Formula  Space group  Functional  Bulk modulus B0 [GPa]
intermetallic Sc2Cu2Al  Immm, #71  DFT (r2SCAN)  98